Calculated properties

compound; space group; method; result
Sr₂CaBiO₆; No. 14; DFT-r2SCAN; "ρλ product along the least favorable axis 129 ×10⁻¹⁶ Ω m²; spin polarization of the current -100 %"
Ru₇IrO₁₆; No. 71; DFT-r2SCAN; "ρλ product along the least favorable axis 27.7 ×10⁻¹⁶ Ω m²; spin polarization of the current -29 %"
Mn₅Pt₆Cu; No. 71; DFT-r2SCAN; ρλ product along the least favorable axis 45.8 ×10⁻¹⁶ Ω m²
La₄IrPSe₂; No. 10; r2SCAN+rVV10; ρλ product along the least favorable axis 37.1 ×10⁻¹⁶ Ω m²
MgCu₄ZnAl₂; No. 123; DFT-r2SCAN; ρλ product along the least favorable axis 11.9 ×10⁻¹⁶ Ω m²
Sr₂Cu₂In; No. 71; DFT-r2SCAN; ρλ product along the least favorable axis 36.7 ×10⁻¹⁶ Ω m²
TlS (thallium monosulfide); No. 166; r2SCAN+rVV10; ρλ product along the least favorable axis 294 ×10⁻¹⁶ Ω m²
Mg₆In₂Al; No. 189; DFT-r2SCAN; ρλ product along the least favorable axis 15.6 ×10⁻¹⁶ Ω m²
Hf₂ZrV₉; No. 166; DFT-r2SCAN; "ρλ product along the least favorable axis 29.8 ×10⁻¹⁶ Ω m²; spin polarization of the current -3 %"
Ba2Mg5Ag5; Pmmm; DFT-r2SCAN; "ρλ product along the least favorable axis 24.4 ×10⁻¹⁶ Ω m²; spin polarization of the current -6 %"
La6Ge2SiSe3; C2/m; r2SCAN+rVV10; ρλ product along the least favorable axis 193 ×10⁻¹⁶ Ω m²
YNiCuGa₂; No. 119; DFT-r2SCAN; ρλ product along the least favorable axis 9.80 ×10⁻¹⁶ Ω m²
Mn₃PdPt₄; No. 65; DFT-r2SCAN; "ρλ product along the least favorable axis 18.0 ×10⁻¹⁶ Ω m²; spin polarization of the current 32 %"
Y₃MgRhIr₂In₂; No. 38; DFT-r2SCAN; ρλ product along the least favorable axis 29.7 ×10⁻¹⁶ Ω m²
MgAu₃Zn; No. 11; DFT-r2SCAN; ρλ product along the least favorable axis 16.2 ×10⁻¹⁶ Ω m²
LaIrGe; No. 109; DFT-r2SCAN; ρλ product along the least favorable axis 44.4 ×10⁻¹⁶ Ω m²